Calculations on CdIn$_{4}$C$_{4}$H$_{10}$F$_{12}$ [R3m, #160] with r²SCAN yield a bulk modulus of 60 GPa.
With r2SCAN+rVV10, we obtain for HoOCl [Pmmn, #59] (remark: 4f moments left out) a net moment of 0.00 μB per atom.
With r2SCAN+rVV10, we obtain for Bi$_{5}$Ta$_{3}$ [P4/mmm, #123] a calculated band gap of 0.00 eV.
Calculations on YTi3N5 [Pbam] with r²SCAN yield a calculated least direct gap of 0.39 eV.
Calculations on Fe$_{17}$Rb$_{13}$O$_{32}$ [I-4, #82] with HSE (remark: the magnetic order is undecided) yield a net moment of 0.08 μB per atom.
Calculations on Bi$_{3}$ScAs$_{4}$ [Pc, #7] with r2SCAN+rVV10 yield a density of 7.65 g/cm³, an energy above competing phases of 55 meV/atom, a cohesive energy of 3.39 eV/atom and a states at Fermi level of 0.13 per eV per atom.
Calculations on PtFe$_{5}$ [P-3m1, #164] with r²SCAN yield a calculated band gap of 0.00 eV.
Calculations on In$_{2}$W$_{3}$Ti$_{5}$ [P6$_{3}$/mmc, #194] with r²SCAN yield a density of 9.28 g/cm³, an energy above competing phases of 209 meV/atom, a cohesive energy of 5.19 eV/atom and a states at Fermi level of 0.88 per eV per atom.
Calculations on MoNi4P [C2/m] with r²SCAN yield an energy of formation of -0.25 eV per atom.
With r²SCAN, we obtain for Zr$_{2}$GeN$_{4}$ [Pnma, #62] an energy of formation of -1.02 eV per atom.
With r²SCAN, we obtain for Ti$_{4}$CO$_{4}$ [C2/m, #12] a calculated band gap of 0.00 eV.
With r2SCAN+rVV10, we obtain for Mg$_{3}$NTe$_{2}$ [P4/nmm, #129] a volume of 21.6 Å³ per atom.
With r²SCAN, we obtain for the (10-11) surface of VCr2P3 [P63/mcm] a surface energy of 1.62 J/m².
Calculations on Mo$_{3}$VMgN$_{6}$ (11-24) [P-6c2, #188] with r²SCAN yield a surface energy of 2.34 J/m².
With r2SCAN+U, we obtain for Ni2V2O7 [P21/c] a shear modulus of 58 GPa and a Young's modulus of 150 GPa.
With r²SCAN, we obtain for V$_{6}$Ti$_{7}$N$_{13}$ [R-3, #148] a density of 5.65 g/cm³, an energy above competing phases of 27 meV/atom, a cohesive energy of 6.38 eV/atom and a states at Fermi level of 0.27 per eV per atom.
Calculations on half-Heusler SnCuMg with r²SCAN yield a bulk modulus of 73 GPa.
Calculations on RbTiTe2 [C2/c] with r²SCAN yield a volume of 39.7 Å³ per atom.
Calculations on Mg$_{2}$OCN$_{2}$ [P-4m2, #115] with r2SCAN+rVV10 yield an energy of formation of -1.38 eV per atom.
With r²SCAN, we obtain for Ni$_{2}$ScLi$_{3}$ [P3, #143] a density of 3.26 g/cm³, an energy above competing phases of 80 meV/atom, a cohesive energy of 3.17 eV/atom and a states at Fermi level of 0.52 per eV per atom.
Calculations on VN [R-3m, #166] with GGA-PBEsol yield a density of 6.46 g/cm³, an energy above competing phases of 35 meV/atom and a states at Fermi level of 0.27 per eV per atom. In the lab, VN (phase not stated) shows a density of 6.13 g/cm³ (cubic).
Calculations on NbSiO$_{4}$ [P1, #1] with r2SCAN+rVV10 yield a calculated band gap of 0.00 eV.
With r²SCAN, we obtain for TiZnN$_{2}$ [Pmc2$_{1}$, #26] a volume of 11.9 Å³ per atom.
With r²SCAN, we obtain for NiCa$_{2}$H$_{6}$ [I4/mmm, #139] an energy of formation of -0.55 eV per atom.